Within r²SCAN+rVV10//rev-vdW-DF2, the ALD surface step BH3* + F* → BH2* + HF* on Ru(0001) with 11.8 nm⁻² of preadsorbed F (1.02 nm² cell) (remark: the same calculation in rev-vdW-DF2 missed its lab check on clean surfaces' barriers; only an estimate, as no saddle converged; it binds differently on the clean surface) is found to have a change in transition-state energy from the clean surface, with both energies relative to the gas of 2.86 eV. Within rev-vdW-DF2, the reaction Ir(C2H4)2(acac)* → Ir(CH3C(O)CC(CH3)O)(C2H4)2* + H* on Ir(111) precovered with 11.2 Al per nm² (1.61 nm² cell, acac: acetylacetonate) (remark: this method missed its lab check on clean surfaces' barriers; the barrier may be too high, as the path starts above the reactants' lowest state; the surface itself rearranges; the search may have missed a lower arrangement of the layer; the clean surface's value is doubtful; it binds differently on the clean surface) is found to have a change in transition-state energy from the clean surface, with both energies relative to the gas of 0.03 eV. CH3CH2OH(ads) → CH2CH2OH(ads) + H(ads) on Mo(110) at a N(CH3)2 precoverage of 4.5 nm⁻² (1.12 nm² cell) was studied in r²SCAN+rVV10//rev-vdW-DF2 (remark: the same calculation in rev-vdW-DF2 missed its lab check on clean surfaces' barriers; the layer rearranges into a higher form than its reference, and a lower one may exist; it binds differently on the clean surface), where its change in transition-state energy from the clean surface, with both energies relative to the gas equals 1.07 eV.